Relaxed structures from a DFT study of Ir on Si's site at the 90° Shockley partial in Si (Fd-3m)

They can include metastable forms and reference structures, such as a clean host or a free molecule. Learned potentials proposed many of the starting structures, and made any amorphous part.

The defect in the dipole's cell (IrSi575, charge +1), relaxed in r2SCAN:
576
Lattice="18.8602 -18.9094 0.0129 21.0645 18.9094 -0.0214 0 0 15.3992" pbc="T T T"
Si 19.632 -16.151 0.012
Si 21.825 -15.35 0.016
Si 15.048 -13.023 0.009
Si 21.735 -12.988 0.012
Si 17.273 -12.219 0.012
Si 23.923 -12.156 0.011
Si 10.547 -9.889 0.016
Si 17.255 -9.85 0.011
Si 23.906 -9.81 0.009
Si 19.483 -9.059 0.01
Si 19.525 -6.695 0.013
Si 26.147 -6.675 0
Si 8.267 -5.89 0.01
Si 15.072 -5.906 0.007
Si 21.754 -5.9 0.01
Si 28.36 -5.904 0.014
Si 28.429 -3.556 0.027
Si 15.177 -3.538 0.008
Si 21.874 -3.541 0.014
Si 3.685 -2.761 0.014
Si 17.452 -2.762 0.01
Si 24.109 -2.744 0.006
Si 17.755 -0.411 0.02
Si 24.427 -0.399 0.002
Si 1.076 0.392 0.016
Si 19.997 0.393 0.007
Si 20.269 2.745 0.014
Si 26.998 2.708 0.023
Si 7.339 2.79 0.001
Si 13.747 2.891 0.018
Si 29.317 3.372 0.029
Si 22.517 3.538 0.019
Si 36.182 3.518 -0.008
Si 15.957 3.601 0.01
Si 29.358 5.785 0.026
Si 16.019 5.939 0.007
Si 22.625 5.9 0.011
Si 31.594 6.614 -0.001
Si 18.23 6.706 0.004
Si 24.869 6.672 0.018
Si 24.9 9.041 0.007
Si 18.253 9.055 -0.002
Si 13.849 9.837 0.014
Si 20.462 9.845 -0.004
Si 27.137 9.818 0.015
Si 13.822 12.175 0.033
Si 20.427 12.204 -0.013
Si 27.112 12.197 -0.001
Si 22.638 12.991 -0.01
Si 22.537 15.353 -0.018
Si 3.343 -0.401 0.074
Si 7.631 0.425 0.072
Si 13.356 0.608 0.268
Si 31.186 -0.33 0.822
Si 11.14 0.612 1.259
Si 33.388 -0.551 1.723
Si 11.728 -3.432 1.808
Si 10.579 2.865 1.761
Si 16.3 -16.153 1.925
Si 18.509 -15.354 1.935
Si 18.411 -12.994 1.933
Si 25.025 -12.954 1.921
Si 13.887 -12.269 1.936
Si 20.622 -12.203 1.934
Si 13.891 -9.874 1.929
Si 20.596 -9.842 1.933
Si 27.194 -9.804 1.904
Si 9.435 -9.053 1.942
Si 16.13 -9.071 1.938
Si 29.414 -9.074 1.918
Si 22.806 -9.041 1.934
Si 16.171 -6.693 1.942
Si 22.841 -6.688 1.935
Si 29.411 -6.749 1.921
Si 9.441 -6.647 1.93
Si 18.418 -5.912 1.939
Si 25.056 -5.903 1.926
Si 31.566 -5.873 1.935
Si 11.693 -5.833 1.87
Si 4.84 -3.538 1.943
Si 18.531 -3.547 1.946
Si 25.155 -3.55 1.935
Si 31.524 -3.493 1.915
Si 33.749 -2.856 1.896
Si 20.783 -2.754 1.938
Si 14.066 -2.707 1.912
Si 21.043 -0.398 1.943
Si 23.303 0.395 1.918
Si 37.67 0.393 1.866
Si 16.973 2.749 1.938
Si 23.614 2.746 1.946
Si 4.073 2.761 1.93
Si 32.717 3.364 1.928
Si 19.198 3.539 1.941
Si 6.227 3.61 1.903
Si 12.714 3.727 1.922
Si 32.711 5.781 1.921
Si 19.304 5.897 1.93
Si 25.987 5.874 1.944
Si 12.736 6.036 1.928
Si 14.952 6.738 1.929
Si 21.528 6.691 1.934
Si 8.345 6.778 1.86
Si 28.272 9.017 1.939
Si 14.955 9.069 1.928
Si 21.564 9.054 1.924
Si 17.157 9.847 1.919
Si 23.788 9.842 1.927
Si 17.12 12.193 1.906
Si 23.763 12.209 1.919
Si 19.314 12.989 1.909
Si 25.988 13.003 1.923
Si 19.208 15.344 1.892
Si 21.398 16.143 1.901
Si 21.055 18.501 1.898
Si 27.37 -2.775 1.955
Si 7.065 -2.71 1.954
Si 14.538 -0.378 2.014
Si 27.589 -0.416 1.956
Si 4.476 0.411 1.995
Si 16.759 0.393 1.969
Si 30.361 2.639 2.037
Si 25.898 3.501 1.959
Si 28.254 6.614 1.961
Si 6.79 -0.343 2.105
Si 29.76 0.345 2.471
Si 11.241 -0.346 3.467
Si 34.331 0.366 3.696
Si 9.469 3.685 3.695
Si 26.092 -9.064 3.837
Si 12.779 -9.039 3.847
Si 12.798 -6.638 3.826
Si 28.313 -6.025 3.846
Si 34.814 -3.605 3.84
Si 10.668 -2.654 3.756
Si 36.607 -0.408 3.784
Si 1.085 0.399 3.829
Si 33.988 2.718 3.829
Si 13.688 2.779 3.83
Si 36.211 3.536 3.83
Si 15.999 5.896 3.849
Si 9.45 6.012 3.763
Si 11.645 6.778 3.847
Si 18.245 9.034 3.839
Si 11.64 9.1 3.847
Si 20.454 9.833 3.847
Si 13.847 9.861 3.833
Si 13.821 12.202 3.826
Si 20.421 12.193 3.834
Si 27.154 12.249 3.845
Si 16.022 12.963 3.835
Si 22.629 12.983 3.839
Si 22.524 15.344 3.827
Si 18.111 16.147 3.816
Si 19.635 -16.148 3.86
Si 21.826 -15.347 3.865
Si 15.063 -13.009 3.856
Si 21.728 -12.992 3.86
Si 17.286 -12.215 3.859
Si 23.923 -12.194 3.856
Si 10.55 -9.878 3.864
Si 17.263 -9.849 3.859
Si 23.891 -9.848 3.855
Si 19.488 -9.062 3.859
Si 19.526 -6.7 3.861
Si 26.099 -6.734 3.851
Si 15.06 -5.877 3.866
Si 21.75 -5.905 3.86
Si 8.33 -5.81 3.864
Si 28.334 -3.716 3.863
Si 15.138 -3.499 3.874
Si 21.86 -3.547 3.863
Si 8.317 -3.393 3.853
Si 3.663 -2.769 3.856
Si 24.085 -2.758 3.86
Si 30.461 -2.824 3.949
Si 17.432 -2.749 3.874
Si 3.323 -0.407 3.86
Si 17.729 -0.398 3.937
Si 24.298 -0.401 3.87
Si 13.441 0.421 3.909
Si 19.995 0.393 3.9
Si 26.515 0.365 3.861
Si 20.273 2.747 3.869
Si 26.985 2.699 3.908
Si 7.293 2.893 3.856
Si 15.907 3.544 3.858
Si 22.519 3.54 3.869
Si 29.355 5.822 3.922
Si 22.632 5.906 3.859
Si 31.608 6.628 3.855
Si 18.214 6.681 3.852
Si 24.876 6.687 3.862
Si 24.915 9.063 3.852
Si 27.157 9.855 3.855
Si 29.322 3.424 3.991
Si 7.7 0.601 4.122
Si 29.868 -0.62 4.62
Si 9.907 0.604 5.123
Si 27.682 -0.612 5.624
Si 10.445 2.85 5.627
Si 11.719 -3.439 5.742
Si 33.718 -2.793 5.748
Si 33.453 -0.425 5.688
Si 37.719 0.4 5.708
Si 8.355 6.749 5.713
Si 14.938 9.04 5.749
Si 17.128 12.154 5.743
Si 19.225 15.343 5.739
Si 21.112 18.51 5.743
Si 16.296 -16.153 5.783
Si 18.505 -15.359 5.789
Si 18.409 -12.998 5.789
Si 25.018 -12.945 5.795
Si 13.941 -12.209 5.784
Si 20.619 -12.211 5.788
Si 20.587 -9.852 5.788
Si 13.918 -9.833 5.772
Si 27.195 -9.826 5.758
Si 9.435 -9.052 5.792
Si 16.153 -9.051 5.784
Si 22.795 -9.061 5.781
Si 29.402 -9.061 5.785
Si 9.441 -6.651 5.787
Si 16.187 -6.683 5.782
Si 22.821 -6.712 5.787
Si 29.403 -6.739 5.788
Si 31.61 -6 5.791
Si 18.432 -5.908 5.787
Si 25.031 -5.944 5.779
Si 11.689 -5.837 5.766
Si 31.59 -3.679 5.797
Si 4.822 -3.553 5.777
Si 25.093 -3.608 5.792
Si 18.545 -3.547 5.79
Si 27.299 -2.901 5.779
Si 20.795 -2.752 5.794
Si 7.033 -2.711 5.769
Si 14.029 -2.701 5.824
Si 21.076 -0.4 5.818
Si 4.306 0.402 5.819
Si 23.311 0.403 5.818
Si 16.959 2.744 5.79
Si 4.07 2.77 5.781
Si 23.604 2.755 5.802
Si 19.192 3.532 5.791
Si 25.876 3.528 5.808
Si 32.863 3.513 5.789
Si 6.231 3.627 5.799
Si 12.659 3.584 5.755
Si 12.702 5.931 5.758
Si 19.301 5.894 5.781
Si 25.976 5.895 5.795
Si 32.784 5.884 5.778
Si 14.916 6.697 5.761
Si 21.528 6.684 5.785
Si 28.229 6.669 5.814
Si 21.562 9.048 5.773
Si 28.262 9.052 5.789
Si 17.15 9.811 5.759
Si 23.787 9.832 5.778
Si 23.756 12.2 5.766
Si 19.314 12.983 5.754
Si 25.98 12.989 5.769
Si 21.414 16.144 5.753
Si 6.52 -0.376 5.881
Si 16.606 0.4 5.865
Si 30.639 2.689 5.892
Si 14.279 -0.339 5.956
Si 31.284 0.389 6.127
Si 9.813 -0.377 7.311
Si 34.836 -3.643 7.637
Si 10.415 -2.685 7.598
Si 26.778 0.341 7.632
Si 34.521 0.365 7.604
Si 9.463 3.673 7.587
Si 9.439 5.997 7.641
Si 19.629 -16.152 7.72
Si 21.822 -15.353 7.72
Si 15.067 -13.001 7.716
Si 21.732 -12.992 7.715
Si 17.289 -12.207 7.717
Si 23.919 -12.163 7.713
Si 10.553 -9.868 7.72
Si 17.263 -9.839 7.715
Si 23.899 -9.819 7.71
Si 12.789 -9.057 7.701
Si 19.489 -9.054 7.714
Si 26.108 -9.037 7.685
Si 12.822 -6.671 7.678
Si 19.528 -6.69 7.718
Si 26.134 -6.696 7.703
Si 8.267 -5.889 7.711
Si 15.078 -5.9 7.711
Si 21.756 -5.899 7.716
Si 28.348 -5.935 7.715
Si 28.398 -3.593 7.725
Si 8.19 -3.514 7.698
Si 15.181 -3.532 7.712
Si 21.871 -3.537 7.726
Si 3.684 -2.761 7.717
Si 17.458 -2.758 7.718
Si 24.106 -2.747 7.72
Si 17.767 -0.408 7.737
Si 24.467 -0.402 7.691
Si 36.728 -0.414 7.653
Si 1.072 0.391 7.739
Si 20.017 0.391 7.739
Si 20.27 2.745 7.721
Si 27.028 2.703 7.697
Si 34.011 2.701 7.717
Si 7.336 2.789 7.7
Si 13.745 2.892 7.717
Si 29.336 3.447 7.747
Si 22.518 3.536 7.729
Si 36.221 3.541 7.704
Si 15.953 3.606 7.706
Si 29.362 5.837 7.722
Si 16.015 5.945 7.696
Si 22.626 5.899 7.716
Si 31.612 6.641 7.704
Si 11.644 6.743 7.68
Si 18.228 6.706 7.702
Si 24.869 6.673 7.724
Si 24.9 9.042 7.709
Si 11.643 9.067 7.684
Si 18.251 9.054 7.694
Si 13.863 9.793 7.685
Si 20.46 9.846 7.695
Si 27.135 9.822 7.72
Si 13.854 12.114 7.681
Si 20.426 12.204 7.685
Si 27.11 12.2 7.702
Si 16.037 12.93 7.66
Si 22.636 12.992 7.691
Si 22.537 15.354 7.686
Si 18.125 16.131 7.661
Si 30.616 -2.878 7.759
Si 3.34 -0.401 7.785
Si 7.627 0.424 7.771
Si 13.354 0.608 7.968
Si 31.202 -0.644 8.237
Si 11.137 0.611 8.957
Si 33.343 -0.632 9.356
Si 11.726 -3.431 9.509
Si 10.577 2.863 9.46
Si 16.299 -16.16 9.65
Si 18.507 -15.356 9.646
Si 18.411 -12.996 9.642
Si 25.021 -12.959 9.624
Si 13.892 -12.263 9.64
Si 20.622 -12.202 9.639
Si 13.895 -9.87 9.633
Si 20.598 -9.842 9.637
Si 27.187 -9.817 9.608
Si 9.435 -9.052 9.648
Si 16.134 -9.067 9.642
Si 29.403 -9.09 9.625
Si 22.808 -9.039 9.637
Si 29.404 -6.767 9.631
Si 16.176 -6.689 9.647
Si 22.849 -6.684 9.639
Si 9.441 -6.646 9.632
Si 31.628 -6.101 9.639
Si 18.424 -5.908 9.645
Si 25.066 -5.898 9.631
Si 11.693 -5.832 9.573
Si 31.65 -3.806 9.61
Si 4.838 -3.539 9.646
Si 25.172 -3.544 9.644
Si 33.785 -2.921 9.577
Si 14.064 -2.706 9.614
Si 37.66 0.384 9.636
Si 23.639 2.74 9.644
Si 4.072 2.759 9.633
Si 16.969 2.757 9.639
Si 32.732 3.378 9.636
Si 19.196 3.542 9.643
Si 6.226 3.606 9.605
Si 12.712 3.727 9.621
Si 32.719 5.793 9.626
Si 19.301 5.9 9.632
Si 25.996 5.862 9.64
Si 12.734 6.035 9.627
Si 14.953 6.731 9.626
Si 21.526 6.693 9.636
Si 8.341 6.767 9.563
Si 28.273 9.016 9.644
Si 14.959 9.057 9.624
Si 21.56 9.055 9.625
Si 17.158 9.84 9.618
Si 23.786 9.841 9.629
Si 17.122 12.184 9.609
Si 23.761 12.208 9.62
Si 19.314 12.985 9.611
Si 25.986 13.002 9.626
Si 19.21 15.339 9.6
Si 21.398 16.141 9.609
Si 21.05 18.498 9.633
Si 18.54 -3.541 9.654
Si 27.394 -2.772 9.66
Si 7.063 -2.711 9.656
Si 20.796 -2.748 9.652
Si 14.536 -0.376 9.716
Si 21.111 -0.398 9.664
Si 27.662 -0.422 9.673
Si 4.477 0.41 9.701
Si 16.754 0.4 9.672
Si 23.41 0.384 9.656
Si 30.384 2.678 9.729
Si 25.924 3.484 9.65
Si 28.259 6.613 9.675
Si 6.791 -0.344 9.807
Si 29.891 0.356 9.824
Si 11.238 -0.346 11.165
Si 9.469 3.68 11.396
Si 26.105 -9.045 11.54
Si 12.797 -6.644 11.528
Si 30.625 -2.987 11.522
Si 10.666 -2.654 11.456
Si 36.479 -0.436 11.504
Si 34.108 0.265 11.47
Si 1.092 0.399 11.545
Si 13.687 2.781 11.529
Si 36.163 3.497 11.54
Si 9.449 6.006 11.464
Si 11.643 6.77 11.549
Si 18.24 9.038 11.545
Si 24.917 9.056 11.549
Si 20.45 9.834 11.549
Si 20.417 12.193 11.539
Si 27.154 12.245 11.546
Si 16.024 12.946 11.542
Si 22.626 12.98 11.542
Si 22.52 15.34 11.533
Si 18.102 16.139 11.522
Si 19.639 -16.148 11.567
Si 21.829 -15.344 11.569
Si 15.04 -13.04 11.563
Si 21.733 -12.987 11.563
Si 17.268 -12.231 11.564
Si 23.929 -12.185 11.558
Si 10.548 -9.89 11.567
Si 17.258 -9.861 11.562
Si 23.902 -9.834 11.558
Si 19.486 -9.064 11.561
Si 12.774 -9.046 11.55
Si 19.535 -6.699 11.564
Si 26.126 -6.706 11.555
Si 28.339 -5.971 11.558
Si 15.057 -5.879 11.567
Si 21.763 -5.896 11.564
Si 8.329 -5.811 11.565
Si 28.392 -3.64 11.583
Si 34.813 -3.624 11.555
Si 15.136 -3.5 11.575
Si 21.889 -3.537 11.57
Si 8.317 -3.394 11.554
Si 3.66 -2.771 11.561
Si 17.43 -2.746 11.574
Si 24.125 -2.737 11.573
Si 3.327 -0.41 11.568
Si 17.735 -0.395 11.632
Si 24.475 -0.396 11.614
Si 13.435 0.422 11.606
Si 20.008 0.393 11.592
Si 33.929 2.65 11.554
Si 20.28 2.748 11.566
Si 27.02 2.7 11.601
Si 7.294 2.89 11.556
Si 22.531 3.537 11.563
Si 15.903 3.551 11.56
Si 29.364 5.78 11.624
Si 15.995 5.905 11.557
Si 22.635 5.903 11.557
Si 31.6 6.612 11.562
Si 18.211 6.685 11.554
Si 24.882 6.68 11.557
Si 11.639 9.09 11.552
Si 13.863 9.802 11.558
Si 27.157 9.85 11.559
Si 13.849 12.12 11.571
Si 26.772 0.345 11.701
Si 29.34 3.371 11.735
Si 30.504 -0.687 11.809
Si 7.705 0.6 11.822
Si 9.909 0.603 12.825
Si 10.447 2.849 13.329
Si 11.717 -3.442 13.441
Si 33.706 -2.78 13.446
Si 37.666 0.38 13.391
Si 8.355 6.748 13.414
Si 19.21 15.341 13.448
Si 21.08 18.505 13.436
Si 16.279 -16.168 13.48
Si 18.493 -15.365 13.488
Si 18.405 -13.001 13.488
Si 25.021 -12.944 13.495
Si 13.886 -12.27 13.484
Si 20.619 -12.205 13.487
Si 13.892 -9.877 13.471
Si 20.598 -9.842 13.487
Si 27.195 -9.827 13.459
Si 9.433 -9.06 13.491
Si 16.132 -9.076 13.482
Si 29.398 -9.063 13.485
Si 22.81 -9.037 13.481
Si 9.439 -6.657 13.486
Si 16.177 -6.7 13.48
Si 22.856 -6.679 13.487
Si 29.399 -6.741 13.494
Si 31.605 -6.024 13.504
Si 18.424 -5.916 13.483
Si 25.074 -5.881 13.48
Si 11.686 -5.841 13.465
Si 31.606 -3.713 13.504
Si 4.823 -3.555 13.476
Si 18.544 -3.553 13.485
Si 25.199 -3.526 13.488
Si 20.796 -2.753 13.487
Si 7.035 -2.712 13.469
Si 14.025 -2.701 13.522
Si 27.419 -2.722 13.504
Si 33.01 -0.492 13.453
Si 21.093 -0.402 13.501
Si 4.318 0.404 13.518
Si 23.338 0.398 13.496
Si 16.959 2.747 13.488
Si 4.075 2.77 13.48
Si 23.615 2.752 13.496
Si 32.705 3.363 13.491
Si 19.193 3.534 13.485
Si 25.887 3.521 13.503
Si 6.235 3.628 13.499
Si 12.66 3.582 13.456
Si 32.72 5.775 13.478
Si 12.704 5.928 13.461
Si 19.301 5.896 13.479
Si 25.98 5.887 13.491
Si 28.239 6.643 13.514
Si 14.917 6.696 13.482
Si 21.528 6.684 13.48
Si 14.938 9.037 13.49
Si 21.562 9.047 13.472
Si 28.265 9.032 13.488
Si 17.147 9.815 13.47
Si 23.788 9.829 13.475
Si 17.12 12.159 13.46
Si 23.757 12.197 13.465
Si 19.309 12.983 13.46
Si 25.98 12.987 13.468
Si 21.402 16.142 13.456
Si 6.528 -0.377 13.582
Si 28.095 -0.424 13.578
Si 16.597 0.402 13.554
Si 30.496 2.307 13.624
Si 14.273 -0.339 13.651
Ir 30.576 -0.067 13.977
Si 9.817 -0.377 15.012
Si 34.385 0.33 15.219
Si 10.416 -2.686 15.297
Si 30.561 -2.6 15.286
Si 36.633 -0.42 15.315
Si 26.713 0.361 15.35
Si 9.466 3.675 15.288
Si 9.442 6 15.341
Si 12.78 -9.07 15.396
Si 26.114 -9.021 15.382
Si 12.817 -6.681 15.374
Si 34.795 -3.62 15.353
Si 8.192 -3.515 15.397
Si 33.961 2.669 15.388
Si 11.647 6.745 15.38
Si 11.644 9.069 15.384
Si 16.019 12.952 15.372
Si 18.097 16.134 15.364
